Li5Cl4F (R-3m); DFT (r2SCAN) (remark: without LO-TO splitting); highest-frequency Γ mode without LO–TO splitting 450 1/cm
β-silver cadmium iodide (I-42m), (100) plane strained biaxially by +2.4%, remaining dimensions unchanged; DFT (r2SCAN) (remark: without LO-TO splitting); highest-frequency Γ mode without LO–TO splitting 136 1/cm
LuNbS4 (P2/c); PET-MAD-S 1.6 (machine-learned potential) (remark: without LO-TO splitting); highest-frequency Γ mode without LO–TO splitting 445 1/cm
Zn4SSe2Te (Pmm2), +1.2% shear strain between [100] and [010]; PET-MAD-S 1.6 (machine-learned potential) (remark: without LO-TO splitting); highest-frequency Γ mode without LO–TO splitting 290 1/cm